DFT results

Q: What does GGA-PBE give for the point defect Sn_{Ga} (site 4 of 4) in rhombohedral Ga4PAs3 [R3m] (under -0.5% of biaxial strain in the (0001) plane ({111} on the underlying cubic axes), 1 in 16) (remark: doubtful)?
A: The substitutional energy is 1.4 eV.